Task: estimate the PBE0-D3(BJ) on r2SCAN+rVV10 geometries result for the reaction P=O + H2 → P(H)-OH of one molecule with one P=O bond in Si₃₂P₄O₇₄ model of phosphosilicate glass with one phosphorus atom per eight silicon atoms (for the bond with the lowest-energy transition state found) (remark: barely checked against measurements; the glass is a bond-switching model; probably about 0.2 eV too low, to judge by coupled cluster on molecules).
Answer: transition-state energy above the molecule's lowest state beside the bond 1.59 eV

Q: What does rev-vdW-DF2 give for an ordered monolayer of the thiol C8H18S (R-SH → RS* + H*, R = octyl, H* on a surface anion) on pristine (100) face of MgO (remark: not checked against measurements; a small difference, which magnifies errors; at one density or more, protons moved, so the layer isn't quite the equation's product)?
A: The differential reaction energy per molecule from 3.25 to 3.79 molecules/nm² (negative = favorable) is -0.7 eV and the differential reaction energy per molecule from 3.79 to 4.55 molecules/nm² (negative = favorable) is -1.7 eV.